Calculated properties

Co on the Ni site at the (111) twin boundary in MnP-type NiSi, 2.63 solutes per nm² of boundary by r2SCAN meta-GGA (remark: the solute's site lies off the boundary plane) -> minimum Co-Si distance 2.24 Å, minimum Co-Ni distance 2.61 Å, solute-induced expansion normal to the boundary (relative to the clean boundary) -0.03 Å